Calculated properties

Formula  Space group  System  Functional  Heat of formation [eV per atom]
Hf2SiGeO8  Cmmm  2 + 2 superlattice  DFT-PBEsol  -2.85
TiSSe  -  two-dimensional (2D) nanosheet  vdW-DF-cx  -1.24